First-principles data

rev-vdW-DF2 predicts that the reaction Ir(Me-amd)* + H* → Ir* + HMe-amd* on Ir(111) (HMe-amd: N,N'-dimethylacetamidine, Me-amd: N,N'-dimethylacetamidinate) (remark: this method missed its lab check; the saddle is only one stage's, and another may be higher; DFT didn't follow the whole path) has an activation barrier from the separately adsorbed reactants of 1.22 eV.

r2SCAN+rVV10 gives a rearranged form of hydroxylated hexagonal La2O3(0001), with OH, after adsorbing 1.7 HF per nm² (1.20 nm² cell) (remark: a rebuilt layer, which a real surface needn't reach; from a provisional projection) a mean H-O ICOHP (added H bonded to 1 O) of -9.09 eV and a mean H-O bond order ICOBI (added H bonded to 1 O) of 0.75.

ωB97M-V//ωB97X-D3(BJ) predicts that the gas-phase dissociative electron attachment e⁻ + GeMe(OH)2 → Ge(OH)2⁻ + CH3 (remark: not checked against measurements) has a thermochemical threshold energy at 0 K of 0.90 eV.

HSE06-D3(BJ)//r2SCAN+rVV10 predicts that the etch step (*O)SiF3 + HF(g) → *OH + SiF4(g) (HF breaking the last Si-O back bond, with a neighbouring group of the surface as the proton's relay; once the site has reacted with 2 HF) on amorphous SiO2 with a free OH density of 1.4 nm⁻² (at the Si that starts bonded to F at 1.56, F at 1.57, F at 1.58 and O at 1.59 Å, whose 1.59 Å bond breaks, 1.45 nm² cell) (remark: r2SCAN+rVV10 missed its lab check on barriers; a lower path may exist; one patch of a glass that a learned potential made; one site of one small amorphous model; the surface is metastable, as it has a lower form) has an activation barrier (from the adsorbed state) of 2.02 eV, a transition-state energy (relative to the separated reactants) of 1.60 eV and a reverse barrier (from the adsorbed products) of 1.81 eV.

HSE06 on r2SCAN geometries predicts that the metal with the most spin at interstitial H (charge 0; with a neutral H atom or a hole on O) in amorphous phase of In-Ga-Zn-O with 4:1:1 cation stoichiometry (remark: a learned potential made the glass; the isotropic part lacks core polarization; such forms are almost never the stable ones; most sites ionize in HSE06) has an isotropic ⁶⁷Zn hyperfine coupling (mean over 4 sites where that is Zn) of -36.0 MHz, an isotropic ⁶⁷Zn hyperfine coupling (lowest of 4 sites where that is Zn) of -80.0 MHz, an isotropic ⁶⁷Zn hyperfine coupling (highest of 4 sites where that is Zn) of 29.0 MHz and a scatter (1σ) of the isotropic ⁶⁷Zn hyperfine coupling (over 4 sites where that is Zn) of 46 MHz.

r²SCAN predicts that a Zn atom (bonded to 4 O; 3.28 Å from the defect) at an O vacancy holding one H (charge -1; as H on metal; the missing O was bonded to 1 In and 2 Zn; nearest metals Zn at 1.9 Å, Zn at 2.3 Å, Zn at 2.9 Å, In at 2.9 Å and Zn at 3.3 Å) in amorphous phase of In-Ga-Zn-O with 1:1:2 cation stoichiometry (remark: not checked against measurements; a learned potential made the glass; it may ionize in a larger cell; metals trap two of the electrons, and in HSE06 such forms are almost never as stable as charge +1; includes a lasting rearrangement of the glass; without the cell's charged background, about 0.2 eV higher per unit of positive charge; with the core hole its sign may differ) has an initial-state Zn 1s binding-energy shift (relative to its element's mean in the defect-free film) of 0.20 eV and an initial-state Zn 1s binding-energy shift (relative to the same atom without the defect) of 0.24 eV.

r2SCAN+rVV10 gives the reaction Hf(OiPr)4 → Hf(OiPr)3* + OiPr* (Hf(OiPr)4 = tetraisopropoxohafnium) at a full inhibitor layer of acetylacetone (enol) (bound by Hacac → C5H7O2* + ½ H2; 2.7 per nm²) on bare W(110) surface (1.48 nm² cell) (remark: an unconfirmed saddle) a reacting Hf-O distance at the transition state of 2.78 Å, a reacting Hf-W distance at the transition state of 4.39 Å and a reacting O-W distance at the transition state of 2.47 Å.

r2SCAN on r2SCAN+rVV10 geometries gives a C atom (in C14H17Ru; bonded to H, 2 C and Ru, and to Ru of the surface; one of 2 alike) of the adsorbed product of the step Ru(EtCp)2 → C14H17Ru* + H* (Ru(EtCp)2 dissociates at a C-H bond of an ethyl's CH3) on pristine Ru(0001) (coverage 0.99 per nm²) (remark: the product may have lower forms) a Bader charge of C (ground state) of -0.20 e, a Bader charge of C (with the core hole, counting its charge) of -1.23 e, an adsorbate's gain of Bader electrons with the core hole (which overstates the charge transfer) of 0.69 and a range of the initial-state C 1s shifts over the like atoms (highest less lowest) of 0.10 eV.